Simulation summary

[DFT-PBEsol] Ti-Fe-Rh compound Ti5Fe4Rh (P4/mmm, tetragonal), (110) surface plane, 6.2-Å-thick slab: magnetic moment = 0.10 μB per atom
[DFT-HSE06] Mo-Ru-Ni compound Mo2Ru3Ni (P-6m2, hexagonal), (11-20) surface plane, 8.2-Å-thick slab: magnetic moment = 0.28 μB per atom
[AM05] SrFeRuO6 (P312): magnetic moment = 0.38 μB per atom
[DFT-HSE06] Co-Au-Sn compound Co3AuSn2 (P-3m1, trigonal), (10-10) surface plane, 3.7-Å-thick slab: magnetic moment = 1.03 μB per atom